Calculated properties

trigonal Co₃Ag₄Cu₅ in P3m1, Cd(Cu) center (site 2 of 5), 20% Cd-doped / HISS (remark: doubtful) / total magnetic moment per cell: 6.644 μ_B